Compound, Symmetry, System, Method, Remark, Result
amorphous Ga-Zn-O with Ga:Zn = 2:1, -, "O atom (of a hydroxyl; neighbours Ga at 1.88 Å (which has 4 O), Zn at 2.02 Å (4 O); H at 0.980 Å; 0.98 Å from the defect) at interstitial H (charge +1; as a hydroxyl; nearest metals Ga at 2.4 Å, Zn at 2.4 Å, Ga at 2.6 Å, Ga at 3.1 Å and Ga at 3.3 Å)", r2SCAN with a full core hole, such values missed their lab check; a learned potential made the glass, shift of the onset of the O K-edge absorption (relative to the same atom without the defect) 2.14 eV; shift of the centroid of the O K-edge absorption (relative to the same atom without the defect) 0.87 eV
polar Pca2₁ ZrO2 containing Lu on 6.25% of cation sites together with compensating O-site vacancies on 1.56% of O sites, -, "(111) film at -2% biaxial strain, one quasi-random Zr30Lu2O63 cell, uniform polarization reversal with the polar and spacer layers swapping roles", HSE06 on r2SCAN+rVV10 geometries, not checked against measurements, switching barrier 30.8 meV per formula unit
amorphous In-Zn oxide (In:Zn = 1:3), -, "O atom (bonded to 4 Zn; 3.25 Å from the defect) at an O vacancy (charge 0; the missing O was bonded to 1 In and 3 Zn; nearest metals Zn at 1.8 Å, Zn at 1.9 Å, In at 2.2 Å, Zn at 2.8 Å and Zn at 3.4 Å)", LAK on r2SCAN geometries, such values missed their lab check; a learned potential made the glass, quadrupole coupling C_Q of ¹⁷O -1.45 MHz
amorphous SiO2 with an areal OH density of 4.1 groups/nm², -, "reaction O-H* + SiMe2(NMe2)2 → O-SiMe2(NMe2)* + HNMe2 (first ligand exchange), 1.45 nm² cell", rev-vdW-DF2//r2SCAN+rVV10, r2SCAN+rVV10 missed its lab check on barriers; a higher saddle may lie on the way; one patch of a glass that a learned potential made; other bonds change too; the saddle covers only a later part of the step; the saddle covers only part of the step, reverse barrier (from the adsorbed products) 1.03 eV
uncovered (111) face of copper, -, "O atom (bonded to C and Si; one of 2 alike) of intact adsorbed Si(OMe)4, coverage 1.14 per nm²", r2SCAN ΔSCF on r2SCAN+rVV10 geometries, "its lab check passed, but had no case like this; the hole is probably overscreened in this small cell", "core-level O 1s binding energy (from the Fermi level, calibrated to one measured line) 533.17 eV"
amorphous HfO2 on monolayer MoS2, -, Hf atom (bonded to 7 O at 2.01 to 2.73 Å; 2.5 Å from the defect's centre; 5.3 Å into the amorphous HfO2 from the interface) at an O vacancy (charge +2; 5.1 Å into the amorphous HfO2 from the interface) in a stack, PBEsol ΔSCF on HSE06+D3(BJ) geometries, atoms' shifts narrowly missed their lab check; one small model of the interface; includes a wider rearrangement of the stack; the frozen core made Hf's shifts 21% too large in test molecules, core-level Hf 4f binding-energy shift (relative to the same atom without the defect) 0.56 eV; initial-state part of the Hf 4f shift (relative to the same atom without the defect) 0.56 eV; final-state (screening) part of the Hf 4f shift (relative to the same atom without the defect) 0.00 eV
"hydroxylated hexagonal La2O3(0001), with 10.0 OH per nm²", -, "C atom (in C8H20N2OTa; bonded to N and 3 C) of the adsorbed product of the step O-Ta(NtBu)(NEt2)2* + H2O → O-Ta(NtBu)(NEt2)(OH)* + HNEt2 (earlier: Ta(NtBu)(NEt2)3 binds at O-H and loses NEt2 as HNEt2), coverage 0.83 per nm²", r2SCAN ΔSCF on r2SCAN+rVV10 geometries, "not checked against measurements; one of several forms of this termination; the surface is metastable, as it has a lower form; the product may have lower forms", initial-state part of the C 1s shift (relative to C bonded to N and 3 C in gaseous Ta(NtBu)(NEt2)3) -0.58 eV
supported cluster of 6 tantalum atoms on bare β-Si3N4(0001), -, "lowest form found, unreacted with the surface", DFT (PBEsol), "the same calculation in r2SCAN+rVV10 missed its lab check; an atom lies within the surface; the intact adatom is only metastable; rests on an intact structure that is metastable against reacting with the surface; a cluster reacted with the surface in this method; the surface is metastable, as it has a lower form; the flat form isn't level", binding energy per atom against isolated adatoms (positive if bound) -1.05 eV
aqueous species Al(C3H2O4)3³⁻, -, "octahedral, singlet, ligand bound by 6 carboxyl O; ligand, in any protonation state: malonate", ωB97M-V/SMD//B3LYP-D4 with no outer waters, -, HOMO energy -9.741 eV; LUMO energy (may be a diffuse state) 0.860 eV; continuum solvation energy -1407.0 kJ/mol; dipole moment (about the center of mass) 4.43 D
AlN(10-10) with NH2 and H coadsorbed one per site on all first-layer Al and N atoms respectively, -, "band of the C-C stretch of CH3 bonded to C (mixed with the N-C stretch of CH2 bonded to C and N; rock of CH3 bonded to C; the lower in wavenumber of 2 such; 3 modes per cell) at the reacting site after the step N-H* + Hf(NEtMe)4 → N-Hf(NEtMe)3* + HNEtMe, 0.9 nm² cell", DFT (PBEsol), the product may have lower forms, mean length of the stretching bonds 1.524 Å
"adsorbed HF on IrAl(110) (mixed Al/Ir termination, F precoverage 11.7 nm⁻²)", -, 1.02 nm² cell, rev-vdW-DF2, the surface itself rearranges; the layer rearranges into a lower form than its reference; may include a further rebuilding of the surface, net Bader charge on the adsorbate -0.03 e; work function change on adsorption -0.63 eV; highest harmonic wavenumber of the adsorbate 2491 cm-1
gaseous Si(iPr)F2, -, name: difluoro(isopropyl)silicon, G0W0@ωB97X-D3(BJ)//ωB97X-D3(BJ), not checked against measurements, "binding energy of occupied level 13 (counted from the highest, with levels of like energy grouped) 16.4 eV; binding energy of occupied level 14 (counted from the highest, with levels of like energy grouped) 16.6 eV; binding energy of occupied level 15 (counted from the highest, with levels of like energy grouped) 16.7 eV; binding energy of occupied level 16 (counted from the highest, with levels of like energy grouped) 17.3 eV; binding energy of occupied level 17 (counted from the highest, with levels of like energy grouped) 18.7 eV; binding energy of occupied level 18 (counted from the highest, with levels of like energy grouped) 20.2 eV"
wurtzite GaN, P63mc, "Ca on Ga's site next to Cd on Ga's site, charge +1, spin 3/2, about C1 symmetry, nucleus: N with 2 Ga at 1.91 Å, 1 Cd at 2.16 Å and 1 Ca at 2.25 Å, 3.83 Å from the atom with the most spin", HSE06 hybrid DFT, a state with opposed spins is lower; the ground state is unsure, isotropic ¹⁴N hyperfine coupling a 6.99 MHz; axial ¹⁴N hyperfine coupling b (A∥ = a + 2b) 10.6 MHz; quadrupole coupling eQVzz/h of ¹⁴N 4.29 MHz; field-gradient asymmetry η 0.50; net spin on the atom (in its Voronoi cell) 0.704 electrons; net s spin on the atom (in its PAW sphere) 0.017 electrons
amorphous 1:3:6 indium-gallium-zinc oxide, -, "Zn atom (bonded to 4 O at 1.91 to 2.10 Å), defect-free, quenched sample 7", LAK on r2SCAN geometries, such values missed their lab check; a learned potential made the glass, quadrupole coupling C_Q of ⁶⁷Zn 25.6 MHz
Si4O5N2-covered Si(001), -, Si atom (bonded to 3 O at 1.59 to 1.62 Å and 1 N at 1.70 Å; bonded to the added O; 1.1 Å into the amorphous Si4O5N2 from the interface) at interstitial O (charge 0; 0.5 Å into the Si from the interface) in a stack, PBEsol ΔSCF on HSE06 geometries, atoms' shifts narrowly missed their lab check; one small model of the interface; the frozen core made Si's shifts 12% too large in test molecules, core-level Si 2p binding-energy shift (relative to the same atom without the defect) 0.77 eV; initial-state part of the Si 2p shift (relative to the same atom without the defect) 0.18 eV; final-state (screening) part of the Si 2p shift (relative to the same atom without the defect) 0.59 eV
CoSi, P2_13, "P trapped at a vacancy of Si, P next to 7 Co and 6 Si, including the vacancy's formation, P taken from P2 gas, removed Si referred to the pure element", PBEsol on rescaled r2SCAN geometries, not checked against measurements, solution energy (without zero-point energy) -0.73 eV; solution energy (with zero-point energy from r2SCAN) -0.70 eV